BaGa₂SiSe₆ (P1) by DD-RSH-CAM with spin-orbit coupling → computed lowest direct band-to-band transition energy minus band gap in DD-RSH-CAM 0.22 eV
rocksalt nickel oxide by PBEsol with ACBN0's U's → computed energy gap Eg at the ACBN0 level 3.91 eV [lab value: band gap = 3.7 eV (rock salt)]
Cu₆CrO₈Cl (Fm3̄m) by r2SCAN+U → computed E_gap 0.00 eV
Ni2GaS3 (Cc), (010) surface, no spin by GGA-PBEsol → E_vac − EF 5.45 eV